DFT results

With r2SCAN, we obtain for delafossite CuScO2 (space group R-3m) (at 300 K) a cubic forces at classical thermal displacements percent of harmonic of 19, a four phonon percent of heat carrying phonons scattering of 17 and a tunnelling percent of conductivity of 1.
With HSE06 + spin-orbit coupling, we obtain for n-type conduction in Zn2(AsO4)(OH) (space group P-1, triclinic) a highest power factor over relaxation time (300 K) of 2.5 ×10¹⁰ W/(m K² s), a highest power factor over relaxation time (600 K) of 7.0 ×10¹⁰ W/(m K² s) and a highest power factor over relaxation time (900 K) of 13 ×10¹⁰ W/(m K² s).